DFT results

compound & system & method & remark & harmonic frequency ω [cm-1] \\
\hline
SiO$_{2}$(101) (α-cristobalite, 4.9 single silanols/nm²) & gain peak (mostly the C-C stretch of CH bonded to two C and Hf) in the infrared difference spectrum (after less before, reacting groups only, field normal to the surface, 20 cm-1 line width) of the step O-H* + HfCp2Me2 → O-Hf(C5H5)2Me* + CH4, 1.6 nm² cell & r2SCAN+rVV10 & such values missed their lab check in r2SCAN+rVV10; the product may have lower forms & 1154 \\